DFT results

compound  symmetry  theory  result
rhombohedral Tl3WO3F3  R3, No. 146  DFT-HSE06  computed band gap 4.31 eV
Re2TcB  Cmcm  DFT-r2SCAN  magnetic moment 0.00 μB/atom
rhombohedral MgSnSe2  R-3m, No. 166  r2SCAN+rVV10  volume 23.9 Å³/atom
hexagonal MgPdSn  P63mc, No. 186  DFT-r2SCAN  magnetic moment 0.00 μB/atom